| Compound | System | Method | Remark | Stable defect charge at EF − EV = 0, with EV that of a-InGaZnO4 [e] |
|---|---|---|---|---|
| near-interfacial V_O defect with one S atom added, a-Al2O3 on a-InGaZnO4 | a-InGaZnO4 side of interface 1, d = 2.4 Å | HISS | one site in one model; shallow levels aren't counted; the passivant doesn't stay bonded at the defect; includes a wider rearrangement of the stack; a more oxidized form may be more stable; a charge that is stable in HSE06 wasn't tried in r2SCAN | 6 |
| N on O's site with added H near the interface of amorphous SiO2 on amorphous InGaZnO4 (model 2) | 1.5 Å into the amorphous InGaZnO4 from interface 1 | DFT (r2SCAN) | one site in one model; shallow levels aren't counted; the passivant doesn't stay bonded at the defect; a nearby site is lower; a lower state of another sort isn't counted; includes a wider rearrangement of the stack; a more oxidized form may be more stable; its depth differs with its charge | 6 |